| Compound | Space group | Method | Remark | CBM effective mass [m_e] |
|---|---|---|---|---|
| Ga<sub>3</sub>PAsSb | C222<sub>1</sub>, orthorhombic | HSE06 | - | 0.08 |
| Na<sub>2</sub>Li<sub>2</sub>SeTe | P4mm, tetragonal | PBEsol | - | 0.22 |
| ScInN2 | Pmmn | mBJ | doubtful | 1.17 |
| BaSrC2O6 | Pm | WC | doubtful | 1.24 |
| InTiLa<sub>2</sub>O<sub>6</sub> | R-3, rhombohedral | r2SCAN | - | 1.80 |
| InSiTe<sub>2</sub>S | C2, monoclinic | rVV10 | doubtful: the gap is so narrow that the bands may be inverted | 0.10 |
| PtBaAs<sub>2</sub>O<sub>8</sub> | C2/m, monoclinic | LDA | doubtful | 1.39 |
| HgGaAlTeS2Se | P1 | PBEsol | - | 0.16 |